Simulation summary

| formula | system | theory | remark | lower limit of log_10[R_uptake(Ru(0001))/R_uptake(SiOCH)] at 150 °C | upper bound for the uptake rate on Ru(0001) relative to that on SiOCH, as log10, at 150 °C |
|---|---|---|---|---|---|
| bare Ru(0001) versus methylated amorphous SiO2 (SiOCH model) with 2.8 Si-CH3 per nm² and 1.4 OH per nm² | initial uptake of bis(ethylcyclopentadienyl)ruthenium after the inhibitor 1,3-dimethylimidazol-2-ylidene (100 Pa; a layer with a one-molecule gap in each cell wherever it stays), partial pressure of the precursor: 10 Pa | transition-state theory on r2SCAN+rVV10 (no better than guessing on published processes) | this method missed its lab check on sticking probabilities; first steps on ideal surfaces, not a film's selectivity; one patch of a glass that a learned potential made; the limits are for a further step that takes 1 s or no time; the slab may have a lower form; this approach missed its lab check on selectivity; uptake on Ru(0001) is rough; uptake on SiOCH may be too high | 16.1 | 20.0 |